{"compound": "BaAg2SiSe4", "space_group": "I222, orthorhombic", "experiment": "BaAg2SiSe4 (tetragonal, I-42m): band gap 1.83 eV", "method": "r2SCAN+rVV10", "calculated band gap [eV]": 0.72}